Calculated properties

DFT-r2SCAN gives La7Ga16HfO36 (space group P1, no. 1) a formation energy of -2.60 eV per atom.

r²SCAN+rVV10 gives Ag3PbSe4 (space group I-42m) a formation energy of -0.11 eV per atom.

DFT-r2SCAN predicts that CaTi11B24 (space group R-3m, no. 166) has a formation energy of -1.00 eV per atom.

DFT-r2SCAN gives Rb2In3 (space group I4/mmm, no. 139) a formation energy of -0.27 eV per atom.

r²SCAN+U gives LiMn2O3 (space group P1, no. 1) a formation energy of -2.08 eV per atom.

DFT-r2SCAN gives Sc3BO6 (space group Pnma) a formation energy of -3.53 eV per atom.

In experiments on Ba2TiO4 (P21/c), the formation enthalpy is -538 kcal/mol, or -3.333 eV/atom (298 K). DFT-r2SCAN predicts that Ba2TiO4 (space group I4/mmm, no. 139) has a formation energy of -3.27 eV per atom.

DFT-r2SCAN gives keithconnite (Pd20Te7) a formation energy of -0.28 eV per atom.

DFT-r2SCAN gives K3YSi2O7 (space group P63/mmc) a formation energy of -2.94 eV per atom.

r²SCAN+rVV10 gives Y2GeSe4 (space group Fd-3m, no. 227) a formation energy of -1.54 eV per atom.

r²SCAN+rVV10 gives Cu2In2TeS3 (space group C2, no. 5) a formation energy of -0.54 eV per atom.

HSEsol predicts that Ba4In6O13 (space group Iba2, no. 45) has a formation energy of -2.07 eV per atom.